DFT (r2SCAN) predicts that La3Ga3V2O12 (space group Ia-3d) (remark: the magnetic order is undecided) has a largest site-resolved magnetic moment of 1.54 μB, a μ_0M_s of 0.00 T and a ferromagnetic stabilization energy relative to the lowest competing magnetic order of -1 meV per magnetic atom.
r²SCAN+rVV10 predicts that Cs2Pt2In (space group Immm) has a ρ_calc of 8.50 g/cm³, an energy relative to competing phases of 66 meV per atom, a cohesive energy of 3.54 eV per atom and a D(E_F) of 0.36 per eV per atom.
DFT (r2SCAN) predicts that orthorhombic Li2S2Se2SiZn (space group Pmn2_1) has a compression modulus of 42 GPa.
DFT (r2SCAN) gives triclinic Hf3O23Zr9 (space group P1) a ΔE_f of -3.67 eV per atom.
r²SCAN+rVV10 gives the (1 1 1) surface of monoclinic AlIPo (space group P2_1/c) a surface energy of 0.23 J/m^2.
hybrid DFT (HSE06) gives monoclinic GeO4Sn2 (space group P2_1/c) a cell volume per atom of 15.2 A^3/atom.
DFT (r2SCAN) gives tetragonal CoOs3Si4Y2 (space group P4_2/nnm) a ΔE_f of -0.78 eV per atom.
RPBE predicts that the (0 0 1) surface of monoclinic In3SSe4 (space group Cm) has a DFT-RPBE COOH adsorption energy of -0.33 eV.
DFT (r2SCAN) predicts that trigonal C6NaSiSrZn (space group P-3m1) has a calculated band gap of 0.00 eV.
a learned potential, on a structure that the potential relaxed and DFT didn't gives monoclinic Ba15GdNO39Sc16 (space group Pm) a volume after relaxation with a machine-learning interatomic potential instead of DFT of 15.34 A^3/atom, a MLIP formation energy (MLIP-relaxed structure, no DFT relaxation) of -3.468 eV per atom and a ML-potential decomposition energy (negative if stable, structure relaxed by the potential and not by DFT) of 53 meV per atom.
RPBE predicts that the (2 1 1) surface of tetragonal As6GeRe3 (space group I4/mmm) has a H adsorption energy (RPBE) of -0.33 eV.
r²SCAN+rVV10 predicts that TlBiMn2O6 (space group R3) has a largest site-resolved magnetic moment of 2.38 μB, a μ_0M_s of 0.00 T and a ferromagnetic stabilization energy relative to the lowest competing magnetic order of -19 meV per magnetic atom.
DFT (r2SCAN) predicts that monoclinic LiNi3O6 (space group C2/m) (remark: the magnetic order is undecided) has a largest site-resolved magnetic moment of 0.82 μB, a μ_0M_s of 0.00 T and a ferromagnetic stabilization energy relative to the lowest competing magnetic order of 0.0 meV per magnetic atom.
hybrid DFT (HSE06) predicts that rhombohedral Co3Li3O7Ta (space group R3) has a net magnetic moment μ of 0.00 Bohr magnetons per atom.
DFT (r2SCAN) predicts that BaSrPd (space group Pnma) has a calculated band gap of 0.00 eV.
DFT (r2SCAN) gives CdTiO3 (space group Pnma) a compression modulus of 211 GPa. Experimentally, it has a bulk modulus of 212 GPa (perovskite, isotropic aggregate).